Calculated properties

Mn4Ru2Al3Ga3 (space group I4/mmm, #139) by GGA-PBEsol => D(E) averaged from about 0.4 eV below to about 0.4 eV above EF 0.776 states/eV per atom, spin polarisation in the vicinity of the Fermi level -53.71 %, highest phonon frequency at q = 0 for the cell used in the calculation 339.7 cm⁻¹, highest spin magnetic moment among all atomic sites 2.059 μ_B